First-principles data

With MACE-MPA-0 (machine-learned potential), we obtain for ordered YSc₀.₅Al₀.₂₅In₀.₂₅N₂ (space group No. 1) a transverse speed of sound in a polycrystal of 4.201 km/s and an elastic Debye temperature of 585.2 K.
Calculations on the (10-10) surface of Cd3MgZn2O6 (space group P31m) (15.2 Å film) with DFT (LDA) (remark: doubtful: it includes the strain energy of another functional's geometry) yield a surface energy of 1.04 J/m2.
Calculations on AgCu₂Sn (100) (space group No. 31) (t_film = 8.9 Å) with PET-OMAD-S (machine-learned potential) yield a surface energy of 0.91 J/m2.
Calculations on ordered NaCl₀.₆I₀.₄ (100) (space group No. 12) (t_film = 18.4 Å) with HSE06@PBE yield an electron affinity of 2.76 eV.